DFT results

PBEsol on HSE06 geometries gives Li$_\text{Ga}$ in hexagonal gallium(III) nitride (charge 0, spin 1, about Cs symmetry, nucleus: Ga with 4 N at 1.94 to 1.95 Å, 3.54 Å from the atom with the most spin) (remark: the isotropic part lacks core polarization) a gallium-69 contact hyperfine constant of -7.77 MHz and an anisotropic part (A∥ − a$_{iso}$)/2 of the ⁶⁹Ga hyperfine interaction of 0.25 MHz.
DD-PBE0 on HSE06 geometries predicts that a nearest-neighbor Al$_\text{Ga}$–F$_\text{i}$ pair in InGaZnO$_4$ (indium gallium zinc oxide) (space group P2/m) (Ga and Zn ordered in rows, charge +2, spin 3/2, about C1 symmetry, nucleus: Ga with 5 O at 1.89 to 2.10 Å, 4.38 Å from the atom with the most spin) (remark: the isotropic part lacks core polarization) has a gallium-69 contact hyperfine constant of -32.3 MHz and an anisotropic part (A∥ − a$_{iso}$)/2 of the ⁶⁹Ga hyperfine interaction of -0.86 MHz.
PBEsol on HSE06 geometries predicts that a nearest-neighbor F$_\text{O}$–V$_\text{Ga}$ pair in β-gallia (space group C2/m) (charge +1, spin 3/2, on the Ga site with 4 O at a mean 1.84 Å and the O site with 3 Ga at a mean 1.91 Å, about Cs symmetry, nucleus: Ga with 4 O at 1.82 to 1.87 Å, 1.87 Å from the atom with the most spin, mean of 2 alike) (remark: the ground state is unsure; the isotropic part lacks core polarization) has a gallium-69 contact hyperfine constant of -32.4 MHz and an anisotropic part (A∥ − a$_{iso}$)/2 of the ⁶⁹Ga hyperfine interaction of 0.57 MHz.